Simulation summary

Sc$_{2}$AuGa$_{3}$ (P3m1, No. 156) was studied in r2SCAN+SOC, where its cell volume per atom equals 18.2 Å³/atom. Within PBEsol, SrAg$_{2}$PbGe (C2, No. 5) is found to have a cell volume per atom of 23.6 Å³/atom.